Task: estimate the r2SCAN+U result for Li2MnCr3O8 (C2/m, No. 12).
Answer: local magnetic moment on Mn 2.68 μ_B